Calculated properties

According to r2SCAN with HSE06 band edges, N_{i} in chalcopyrite Ga0.5Al0.5N (remark: further charges may be stable) has a trap level Et − Ev (0/1−) of 3.21 eV and a trap depth Ec − Et (0/1−) of 1.02 eV.
According to r2SCAN+U, a (010) slab of bismuth chromium oxide (BiCrO3) [Pnma] (terminated by a half-occupied layer of BiO over O) has a surface energy γ of 1.4 J/m2.
According to HSE, Y_{i} in Y2O2Te [I4/mmm] (remark: further charges may be stable) has a trap level Et − Ev (3+/2+) of 0.78 eV, a trap depth Ec − Et (3+/2+) of 0.87 eV, a trap level Et − Ev (2+/1+) of 1.25 eV and a trap depth Ec − Et (2+/1+) of 0.41 eV.
According to r²SCAN, a (0001) slab of barium yttrium oxide (Ba3Y4O9) [R32] (terminated by Y over 3 O) has a surface energy γ of 1.4 J/m2.